Computed values

| formula | symmetry | case | theory | remark | BEEF-vdW-computed energy of adsorption for CO [eV] |
|---|---|---|---|---|---|
| CsRuIr3As4 | Pma2 | (100) surface, slab: large | BEEF-vdW, on RPBE's structures | relaxed again to a volume 9% larger than its try's | -0.22 |
| Mo16Ga5Al7B16 (molybdenum gallium aluminum boride) | #35 | (001) face | BEEF-vdW, on RPBE's structures | - | -0.35 |
| W5Mo11 intermetallic | #6 | (110) face | BEEF-vdW, on RPBE's structures | - | -1.84 |